Calculated properties

r2SCAN meta-GGA predicts that a boron interstitial (B_i) in nickel monosilicide [Pnma, No. 62] (most favorable position, B surrounded by 4 Si and 6 Ni atoms) has a nearest B–Si separation of 2.09 angstrom, a nearest B–Ni separation of 2.10 angstrom and a d(B–nearest ideal Si site) of 1.92 angstrom.

r2SCAN meta-GGA predicts that the C54 TiSi2 (011) twin boundary with B substituting for Si (0.88 solute atoms per nm², with a the shortest axis and c the longest) has a nearest-neighbour B–Si spacing (minimum) of 2.07 angstrom, a nearest-neighbour B–Ti spacing (minimum) of 2.42 angstrom, a Bader partial charge on the B solute of -1.16 e and a Δδ_n (normal expansion, relative to clean GB) of -0.04 angstrom.